r2SCAN+rVV10 gives Te-substituted Pca2₁ HfO2, 6.25% of cation sites (stress-free, one quasi-random Hf30Te2O64 cell, lowest unconstrained path found for polarization reversal in 32 formula units) (remark: not checked against measurements) a switching barrier of 55.9 meV per formula unit.

r²SCAN gives Ga0.75Sc0.25N (wurtzite), Al content 33.3% of cation sites (stress-free, one quasi-random Ga20Al16Sc12N48 cell, uniform polarization reversal through the layered hexagonal structure) (remark: not checked against measurements) a switching barrier of 220.4 meV per formula unit and an energy of the reversed state relative to the start, with the dopants left in place of 2.4 meV per formula unit.

HSE06 on r2SCAN+rVV10 geometries predicts that Pca2₁ Hf0.5Zr0.5O2 with Ca on 6.25% and W on 6.25% of the cation sites (stress-free, one quasi-random Hf14Zr14Ca2W2O64 cell, lowest unconstrained path found for polarization reversal in 32 formula units) (remark: not checked against measurements) has a switching barrier of 14.4 meV per formula unit.

HSE06 on r2SCAN+rVV10 geometries gives GaN (wurtzite), La content 25% of cation sites (stress-free, one quasi-random Ga36La12N48 cell, uniform polarization reversal through the layered hexagonal structure) (remark: not checked against measurements) a switching barrier of 370.9 meV per formula unit.

r2SCAN+rVV10 predicts that Pca2₁ ZrO2 with Y on 12.5% and Nb on 12.5% of the cation sites (stress-free, one quasi-random Zr24Y4Nb4O64 cell, uniform polarization reversal through the tetragonal structure) (remark: not checked against measurements) has a switching barrier of 23.8 meV per formula unit, an energy of the reversed state relative to the start, with the dopants left in place of -2.3 meV per formula unit and a spontaneous polarization (half the charge switched along c) of 52.5 μC/cm².

r²SCAN predicts that yttrium- and titanium-doped Pca2_1 ZrO2 with the two dopants on 12.5% and 6.25% of the cation sites respectively and 3.12% of the O sites vacant for charge compensation (stress-free, one quasi-random Zr26Y4Ti2O62 cell, uniform polarization reversal with oxygen crossing the cation planes, through Pbcm) (remark: not checked against measurements; the polar phase is strongly distorted) has a switching barrier of 135.8 meV per formula unit, an energy of the reversed state relative to the start, with the dopants left in place of 36.9 meV per formula unit and a spontaneous polarization (half the charge switched along c) of 70.9 μC/cm².

LDA predicts that hexagonal wurtzite Al0.67Sc0.33N having Zn on 6.25% of its cation sites and compensating vacancies on 2.08% of its N sites (stress-free, one quasi-random Al29Sc16Zn3N47 cell, lowest unconstrained path found for polarization reversal in 48 formula units) (remark: not checked against measurements) has a switching barrier of 60.1 meV per formula unit.

HSE06 on r2SCAN+rVV10 geometries predicts that Ce-substituted Pca2₁ HfO2, 9.38% of cation sites (stress-free, one quasi-random Hf29Ce3O64 cell, uniform polarization reversal with the polar and spacer layers swapping roles) (remark: not checked against measurements; may be too low, as this method's own top may lie elsewhere; another path to the same state is lower) has a switching barrier of 36.0 meV per formula unit.

LDA predicts that polar orthorhombic (Pca21) Hf0.5Zr0.5O2 with Cr on 6.25% of the cation sites and compensating vacancies on 1.56% of the O sites (stress-free, one quasi-random Hf15Zr15Cr2O63 cell, lowest unconstrained path found for polarization reversal in 32 formula units) (remark: not checked against measurements; the saddle is unconfirmed) has a switching barrier of 36.4 meV per formula unit.

GGA-PBEsol gives polar o-phase HfO2 with Ce replacing 12.5% of the cations plane by plane, in adjacent cation planes normal to its b axis (stress-free, Hf28Ce4O64 cell, lowest unconstrained path found for polarization reversal in 32 formula units) (remark: not checked against measurements) a switching barrier of 49.5 meV per formula unit.

HSE06 on r2SCAN+rVV10 geometries gives Ca-doped polar orthorhombic (Pca2_1) Hf0.5Zr0.5O2 with Ca on 3.12% of cation sites, compensating vacancies on 1.56% and uncompensated vacancies on 1.56% of the O sites (stress-free, one quasi-random Zr16Hf15CaO62 cell, uniform polarization reversal with oxygen crossing the cation planes, through Pbcm) (remark: not checked against measurements) a switching barrier of 178.5 meV per formula unit.

r²SCAN predicts that Zn0.67Mg0.33O (wurtzite), Be content 8.33% of cation sites (stress-free, one quasi-random Zn28Mg16Be4O48 cell, uniform polarization reversal through the layered hexagonal structure) (remark: not checked against measurements) has a switching barrier of 82.1 meV per formula unit, an energy of the reversed state relative to the start, with the dopants left in place of -1.1 meV per formula unit and a spontaneous polarization (half the charge switched along c) of 84.1 μC/cm².

GGA-PBEsol predicts that wurtzite GaN with La on 8.33% of the cation sites ((0001) film at 0% biaxial strain, one quasi-random Ga44La4N48 cell, uniform polarization reversal through the layered hexagonal structure) (remark: not checked against measurements) has a switching barrier of 480.2 meV per formula unit, an energy of the reversed state relative to the start, with the dopants left in place of 1.1 meV per formula unit and a spontaneous polarization (half the charge switched along c) of 126.0 μC/cm².

HSE06 on r2SCAN+rVV10 geometries predicts that Si-substituted Pca2₁ Hf0.5Zr0.5O2, 3.12% of cation sites (stress-free, one quasi-random Zr16Hf15SiO64 cell, uniform polarization reversal with oxygen crossing the cation planes, through Pbcm) (remark: not checked against measurements) has a switching barrier of 189.5 meV per formula unit.

r2SCAN+rVV10 gives polar orthorhombic (Pca21) HfO2 with Al on 12.5% of the cation sites, Ce on 6.25% of the cation sites and compensating vacancies on 3.12% of the O sites (stress-free, one quasi-random Hf26Al4Ce2O62 cell, uniform polarization reversal with the polar and spacer layers swapping roles) (remark: not checked against measurements) a switching barrier of 28.8 meV per formula unit, an energy of the reversed state relative to the start, with the dopants left in place of 12.6 meV per formula unit and a spontaneous polarization (half the charge switched along c) of 38.1 μC/cm².

r2SCAN+rVV10 predicts that Pca2₁ ZrO2 with Ga on 6.25% and Nb on 6.25% of the cation sites (stress-free, one quasi-random Zr28Ga2Nb2O64 cell, uniform polarization reversal with the polar and spacer layers swapping roles) (remark: not checked against measurements; the band's highest image may be no saddle; another path to the same state is lower) has a switching barrier of 70.4 meV per formula unit.

r2SCAN+rVV10 predicts that lanthanum- and germanium-doped Pca2_1 Hf0.5Zr0.5O2 with the two dopants on 12.5% and 6.25% of the cation sites respectively and 3.12% of the O sites vacant for charge compensation (stress-free, one quasi-random Hf13Zr13La4Ge2O62 cell, uniform polarization reversal with oxygen crossing the cation planes, through Pbcm) (remark: not checked against measurements; includes an atom's hop to another site) has a switching barrier of 186.2 meV per formula unit, an energy of the reversed state relative to the start, with the dopants left in place of 31.0 meV per formula unit and a spontaneous polarization (half the charge switched along c) of 75.5 μC/cm².

LDA predicts that the polar o-phase of HfO2 (Pca2₁) ((001) film at -1% biaxial strain, uniform polarization reversal with the polar and spacer layers swapping roles) (remark: not checked against measurements) has a switching barrier of 81.5 meV per formula unit and a spontaneous polarization (half the charge switched along c) of 59.6 μC/cm².

r2SCAN+rVV10 predicts that polar orthorhombic (Pca21) ZrO2 with Ga on 3.12% of the cation sites and Ta on 3.12% of the cation sites (stress-free, one quasi-random Zr30GaTaO64 cell, uniform polarization reversal with oxygen crossing the cation planes, through Pbcm) (remark: not checked against measurements) has a switching barrier of 126.7 meV per formula unit, an energy of the reversed state relative to the start, with the dopants left in place of -1.1 meV per formula unit and a spontaneous polarization (half the charge switched along c) of 69.4 μC/cm².

LDA gives AlN (wurtzite), Y content 16.7% of cation sites ((0001) film at -3% biaxial strain, one quasi-random Al40Y8N48 cell, lowest unconstrained path found for polarization reversal in 48 formula units) (remark: not checked against measurements) a switching barrier of 67.1 meV per formula unit.

r2SCAN+rVV10 gives (Ca, Zr)-codoped w-GaN with Ca on 4.17% and Zr on 4.17% of cation sites (stress-free, one quasi-random Ga44Ca2Zr2N48 cell, lowest unconstrained path found for polarization reversal in 48 formula units) (remark: not checked against measurements) a switching barrier of 107.2 meV per formula unit.

GGA-PBEsol predicts that wurtzite Ga0.75Sc0.25N with Y on 8.33% of the cation sites (stress-free, one quasi-random Ga32Sc12Y4N48 cell, lowest unconstrained path found for polarization reversal in 48 formula units) (remark: not checked against measurements) has a switching barrier of 71.8 meV per formula unit.

HSE06 on r2SCAN+rVV10 geometries gives polar orthorhombic (Pca21) ZrO2 with Mg on 3.12% of the cation sites and compensating vacancies on 1.56% of the O sites ((111) film at -1% biaxial strain, one quasi-random Zr31MgO63 cell, uniform polarization reversal through the tetragonal structure) (remark: not checked against measurements) a switching barrier of 30.1 meV per formula unit.

LDA gives orthorhombic (oIII, Pca2_1) Hf0.5Zr0.5O2 with 1.56% of its oxygen sites left vacant without charge compensation (stress-free, one quasi-random Hf16Zr16O63 cell, uniform polarization reversal with oxygen crossing the cation planes, through Pbcm) (remark: not checked against measurements) a switching barrier of 134.0 meV per formula unit, an energy of the reversed state relative to the start, with the dopants left in place of 0.0 meV per formula unit and a spontaneous polarization (half the charge switched along c) of 65.7 μC/cm².